According to r2SCAN meta-GGA, the (11$\bar{2}$0) face of CoFe$_{2}$Mn (space group P$\bar{6}$m2, No. 187) (4.9-Å-thick slab) (remark: doubtful) has a surface energy of 1.77 J m-2.
At the r2SCAN meta-GGA level, CoNi6Ge (space group P-6m2) (middle pair) shows an electronic density of states near the Fermi level (within about 0.4 eV) of 0.944 states/eV per atom, a spin polarization around the Fermi energy of -61.97 %, a total spin moment m$_{s}$ of the cell of 10.54 Bohr magnetons, a highest spin magnetic moment among all atomic sites of 2.104 Bohr magnetons and a pair association energy (negative favors association) of 0.015 eV.
At the PET-OMat-S (machine-learned potential) level, AgHg2GaSeS3 (space group Cm) shows a polycrystalline shear wave velocity of 1.674 km s⁻¹ and a Debye temperature from elastic constants of 190.6 K.
At the HSE06 hybrid DFT level, $\mathrm{Bi_{Ti}}$ in TiLu$_{2}$MgO$_{6}$ (space group P2$_{1}$/c, No. 14) (1-in-4 replacement) shows an energy of substitution of 9.20 eV.
At the r2SCAN meta-GGA level, $\mathrm{Au_{Ni}}$ in Ni$_{4}$TiMg (space group F$\bar{4}$3m, No. 216) (1-in-16 replacement) shows an electronic density of states near the Fermi level (within about 0.4 eV) of 0.811 states/eV per atom.
According to r2SCAN meta-GGA, HfZrO (space group P21/c) has an a-axis length of 5.557 angstrom, a unit cell dimension b of 5.156 angstrom and a lattice parameter c of 6.520 angstrom.
According to r2SCAN+rVV10, the (110) face of Bi$_{2}$Ni$_{2}$ZrMg (space group I$\bar{4}$2d, No. 122) (8.7-Å-thick slab) has a surface energy of 1.43 J m-2.
At the HSEsol level, the (010) face of LaSeO$_{3}$F (space group P$\bar{1}$, No. 2) (13.4-Å-thick slab) (remark: doubtful: it includes the strain energy of another functional's geometry) shows a surface energy of 0.58 J m-2.
According to r2SCAN meta-GGA, the (0001) face of W$_{5}$Ta$_{2}$ (space group R$\bar{3}$m, No. 166) (19.3-Å-thick slab) has an electronic density of states near the Fermi level (within about 0.2 eV) of 0.579 states/eV per atom.
According to DFT (PBEsol), Fe$_{3}$MnN$_{4}$ (space group I$\bar{4}$2m, No. 121) has an electronic density of states near the Fermi level (within about 0.4 eV) of 0.799 states/eV per atom.
At the r2SCAN meta-GGA level, Cr2Sn3Si (space group C2) (remark: not the ground state; doubtful: it relaxed to a cell whose proportions differ from the given one's by over 8%) shows a formation energy from the elements of 0.35 eV atom⁻¹.
At the MACE-MPA-0+D3(BJ) (machine-learned potential) level, GaAl$_{2}$InP$_{3}$Sb (space group Pm, No. 6) shows a bulk modulus K of 77 GPa.
According to PET-MAD-S 1.6 (machine-learned potential), CdMgCa$_{4}$P$_{2}$As$_{2}$ (space group Cm, No. 8) has a formation energy from the elements of -1.18 eV atom⁻¹.
At the DFT (PBEsol) level, SnGeSeTe (space group R3m, No. 160) shows a direction-averaged hole mass m$_{h}$ (harmonic mean) of 0.207 m0.
According to HSE06 hybrid DFT, a neutral Co vacancy (site 2 of 2) in MoCo6Al (space group P-6m2) (24-atom cell, from the pure elements) (remark: doubtful: it includes the strain energy of another functional's geometry) has an E$_{form}$ of 0.56 eV.
At the SOGGA11 level, S substituting for P (site 1 of 3) in W2P3 (space group C2/m) (1 in 18) (remark: doubtful: it includes the strain energy of another functional's geometry) shows an energy of substitution of -0.04 eV.
According to r2SCAN meta-GGA, neutral $\mathrm{v_{O}}$ (site 6 of 6) in AlInCd$_{3}$O$_{6}$ (space group R3m, No. 160) (33-site supercell) has a mean outward NN displacement Δr around the defect of -0.098 angstrom and a maximum host-atom displacement Δr$_{max}$ of 0.419 angstrom.
According to SevenNet-l3i5 (machine-learned potential), $\mathrm{S_{O}}$ in ZnSrO$_{2}$ (space group R$\bar{3}$m, No. 166) (1-in-14 replacement) has an energy of substitution of 1.93 eV.
At the PET-OMat-S (machine-learned potential) level, the (11$\bar{2}$0) face of Sn$_{2}$Pb$_{3}$Se$_{2}$Te$_{3}$ (space group R3m, No. 160) (8.8-Å-thick slab) shows a surface energy of 0.19 J m-2.
At the PET-OMat-S (machine-learned potential) level, the (101) face of AgPd$_{4}$Ca$_{5}$ (space group P4/mmm, No. 123) (6.9-Å-thick slab) shows a surface energy of 0.89 J m-2.
According to DFT (PBEsol), $\mathrm{Pd_{Rh}}$ (11-fold site) in Rh$_{5}$ZrSi (space group P4/mmm, No. 123) (1-in-20 replacement) has an energy of substitution of -0.20 eV.
At the DFT-LDA level, neutral $\mathrm{v_{Al}}$ in Al$_{2}$Ca$_{6}$O (space group C2/m, No. 12) (vs. pure elements, 36 atoms/cell) (remark: doubtful: it includes the strain energy of another functional's geometry) shows an E$_{form}$ of 1.13 eV.
At the PBEsol+DMFT level, RhCr$_{2}$N (space group R3m, No. 160) shows a maximum long-time d-shell magnetic moment in the paramagnetic phase of 0.980 Bohr magnetons, a largest instantaneous d-electron local moment of 2.268 Bohr magnetons and a m*/m$_{band}$ of 1.821.
At the DFT (PBEsol) level, Pt$_{2}$Ni$_{2}$Rh$_{3}$ (space group Cmcm, No. 63) shows a mean bond length at the Pt site for 12-fold coordination of 2.652 angstrom.
At the MS-PBEl level, the (11$\bar{2}$0) face of Al$_{2}$LaBaGe$_{2}$ (space group P$\bar{3}$m1, No. 164) (8.6-Å-thick slab) shows a WF of 3.49 eV.
At the PET-OMat-S (machine-learned potential) level, V$_{5}$S$_{8}$ (space group C2/m, No. 12) shows a V/N of 16.5 A^3/atom.
At the r2SCAN meta-GGA level, the (11$\bar{2}$0) face of CuCaSb (space group P6$_{3}$/mmc, No. 194) (4.4-Å-thick slab) shows a surface energy of 0.87 J m-2.
At the r2SCAN meta-GGA level, $\mathrm{Sn_{Mg}}$ in CuMgCa (space group P2$_{1}$/c, No. 14) (1-in-8 replacement) shows an a-axis length of 6.481 angstrom, a unit cell dimension b of 5.701 angstrom, a lattice parameter c of 7.929 angstrom, a doped-site bond distance d$_{avg}$, averaged over the 3 nearest neighbours of 2.762 angstrom and an atomic volume change ΔΩ/Ω$_{0}$ of -0.820 %.
At the DFT (PBEsol) level, a neutral Ta-on-W antisite (site 2 of 6) in TaNbW14 (space group Cmmm) (32-atom cell, from the pure elements) shows an E$_{form}$ of -0.36 eV.
At the r2SCAN meta-GGA level, the (100) face of Ag$_{3}$MnS$_{4}$ (space group I$\bar{4}$2m, No. 121) (11.2-Å-thick slab) shows a mean NN distance of 2.260 angstrom, a slab thickness d between the centres of the outermost atoms of 11.63 angstrom and a shortest interatomic contact of 2.075 angstrom.
According to HISS, the (100) surface of Ba2CrO3F (space group P4/nmm) (3.9 Å film) has a highest spin magnetic moment among all atomic sites of 2.471 Bohr magnetons.
At the HSE06 hybrid DFT level, Ag4SiGeTe6 (space group Cm) shows a formation energy from the elements of -0.16 eV atom⁻¹.